{"compound": "amorphous SiO₂ surface model (OH coverage = 4.1 nm⁻²)", "system": "band of the Hf-O stretch of OH bonded to Hf (mixed with the motion of the slab's own bonds; the higher in wavenumber of 2 such; one mode per cell) at the reacting site before the step O-H* + O-Hf(OH)3* → (O)2Hf(OH)2* + H2O (earlier: HfCl4 binds at O-H and loses Cl as HCl, then H2O replaces the grafted group's Cl with OH, releasing HCl (three times)), 1.5 nm² per periodic cell", "method": "PBEsol", "remark": "one small patch, and a learned potential made the glass", "mean bond distance of the stretching bonds [Å]": 1.916}
{"compound": "hydroxylated m-HfO₂(001) surface at a bridging OH coverage of 7.6 nm⁻²", "system": "band of the antisymmetric Hf-O stretch of O bonded to two Hf and Mo (mixed with the skeletal bend at Mo bonded to Cl and five O; skeletal bend at Hf bonded to seven O; one mode per cell) at the reacting site before the step O-H* + O-MoO2Cl* → (O)2MoO2* + HCl (earlier: MoO2Cl2 binds at O-H and loses Cl as HCl), 1.1 nm² per periodic cell", "method": "rev-vdW-DF2", "mean bond distance of the stretching bonds [Å]": 2.050}
{"compound": "(2×2)-O/Ru(0001), 0.25 ML in hcp hollow sites", "system": "band of the Ru-O stretch of O bonded to three Ru and Si (one mode per cell) at the reacting site after the step SiMe3(NMe2) → SiMe3* + NMe2*, 1.0 nm² per periodic cell", "method": "r2SCAN+rVV10", "remark": "the product may have lower forms", "mean bond distance of the stretching bonds [Å]": 2.170, "interatomic force constant along the bond axis, from the Cartesian Hessian [eV/Å²]": 3.0, "proportion of the band due to the named motion [%]": 68}
{"compound": "GaN(10-10), with one NH2 on each top Ga and one H on each top N", "system": "band of the Ga-N stretch of NH2 bonded to Ga and Hf (mixed with the Ga-N stretch of NH bonded to Ga and Hf; Hf-N stretch of NH bonded to Ga and Hf; one mode per cell) at the reacting site after the step N-H* + HfCl4 → N-HfCl3* + HCl, 1.0 nm² cell", "method": "PBEsol", "remark": "the product may have lower forms", "mean bond distance of the stretching bonds [Å]": 1.973}
{"compound": "clean Ir(111)", "system": "band of the antisymmetric C-H stretch of CH3 bonded to Ir (2 modes per cell) at the reacting site after the step Pt(MeCp)Me3 → Pt(MeCp)Me2* + Me*, 1.0 nm² per periodic cell", "method": "PBEsol", "remark": "other bonds also changed, which the equation doesn't show; the product may have lower forms", "mean bond distance of the stretching bonds [Å]": 1.103}
{"compound": "β-Si3N4(0001) with 6.0 NH2 and 6.0 NH per nm²", "system": "band of the N-H stretch of hydrogen-bonded NH bonded to two Si (the higher in wavenumber of 2 such; one mode per cell) at the reacting site after the step N-H* + SiHCl3 → N-SiHCl2* + HCl, 1.5 nm² cell", "method": "PBEsol", "remark": "the product may have lower forms", "mean bond distance of the stretching bonds [Å]": 1.045}
{"compound": "amorphous InGaZnO₄ surface model (OH coverage = 6.9 nm⁻²)", "system": "band of the O-H stretch of OH bonded to Ga (one mode per cell) at the reacting site before the step O-HfCl3* + H2O → O-HfCl2(OH)* + HCl (earlier: HfCl4 binds at O-H and loses Cl as HCl), 1.2 nm² per periodic cell", "method": "r2SCAN+rVV10", "remark": "one small patch, and a learned potential made the glass; other bonds also changed, which the equation doesn't show", "mean bond distance of the stretching bonds [Å]": 0.963, "interatomic force constant along the bond axis, from the Cartesian Hessian [eV/Å²]": 49.7}
{"compound": "clean germanium (100) surface with p(2×2) dimer buckling", "system": "band of the symmetric C-H stretch of CH2 bonded to C and N (the higher in wavenumber of 2 such; 2 modes per cell) at the reacting site after the step Hf(NEtMe)4 → Hf(NEtMe)3* + NEtMe*, 1.3 nm² per periodic cell", "method": "r2SCAN+rVV10", "remark": "the product may have lower forms", "mean bond distance of the stretching bonds [Å]": 1.099, "interatomic force constant along the bond axis, from the Cartesian Hessian [eV/Å²]": 28.0}
{"compound": "(2×1) Si(001) with H termination everywhere else", "system": "band of the symmetric Ge-Si stretch of Si bonded to two Cl and two Ge (mixed with the symmetric Si-Cl stretch of Cl bonded to Si; one mode per cell) at the reacting site after the step SiCl2(g) → SiCl2* (at the two atoms of one dimer (bare Ge and bare Ge)), 2.4 nm² per periodic cell", "method": "r2SCAN+rVV10", "remark": "the product may have lower forms", "mean bond distance of the stretching bonds [Å]": 2.337, "interatomic force constant along the bond axis, from the Cartesian Hessian [eV/Å²]": 9.2}
{"compound": "hydroxylated alpha-Al₂O₃ (11̄02) carrying 4.1 × 10¹⁴ terminal and 4.1 × 10¹⁴ bridging OH per cm²", "system": "band of the O-H stretch of OH bonded to Al and Hf (the lower in wavenumber of 2 such; one mode per cell) at the reacting site after the step O-H* + HfCl4 → O-HfCl3* + HCl, 1.2 nm² per periodic cell", "method": "rev-vdW-DF2", "remark": "the product may have lower forms", "mean bond distance of the stretching bonds [Å]": 0.980}
{"compound": "bare Mo(110)", "system": "band of the antisymmetric Mo-N stretch of N bonded to C and three Mo (the higher in wavenumber of 2 such; one mode per cell) at the reacting site after the step NMe2* → NMe* + CH3* (earlier: NMe2 is adsorbed alone), 1.1 nm² cell", "method": "r2SCAN+rVV10", "remark": "the product may have lower forms", "mean bond distance of the stretching bonds [Å]": 2.095, "interatomic force constant along the bond axis, from the Cartesian Hessian [eV/Å²]": 7.1}